Simulation summary

With BLYP, we obtain for a (10$\bar{1}$0)-oriented TiMoN$_2$ surface (space group P$\bar{3}$m1) (film thickness 9.8 Å) a computed bandgap energy of 0.0 eV.
Calculations on Tl$_6$TaNbSe$_8$ (space group P$\bar{4}$3m) with HSEsol yield a computed bandgap energy of 2.8 eV.